Computed values

| Compound | Space group | Case | measured | Method | Result |
|---|---|---|---|---|---|
| HfZrSe2Te2 | C2/m | - | - | rev-vdW-DF2 | K<sub>0</sub> 29 GPa |
| GeSi2O6 | C2 | N substituting for O (site 1 of 3), 2.78% N | - | PBE | a-axis lattice constant 8.813 angstrom; unit-cell parameter b 5.010 angstrom; c 5.578 angstrom; mean dopant-site bond length (CN = 2) 1.780 angstrom; relative variation of the volume per atom 0.395 % |
| trigonal LiNbO<sub>3</sub> (11-20) surface | - | slab thickness = 10.4 Å | LiNbO3 (R3c): electron affinity 1.5 eV | PBE | electron affinity χ 3.53 eV |
| HfSeTe | P3m1 | sheet, 3-layer-thick film | - | PW91 | calculated E<sub>g</sub> 0.00 eV |